At the rev-vdW-DF2 level, the reaction AlH(CH3)2Cl* + CoCl* → Al(CH3)2Cl* + CoHCl* on the Al/Co-terminated CoAl(110) surface (remark: this method puts whole depositions too far uphill; the program warned about an electronic state) shows an energy of reaction with all species adsorbed separately of -0.06 eV. According to optB88-vdW//r²SCAN+rVV10, the reaction TaCl5 → TaCl4* + Cl* at a full inhibitor layer of butanethiol (bound by BuSH → C4H9S* + ½ H2; 5.9 per nm²), less one molecule per cell, on pristine Mo(110) (lateral cell area: 1.54 nm²) (remark: not checked against measurements) has an energy of the adsorbed products relative to the separated reactants of -0.16 eV.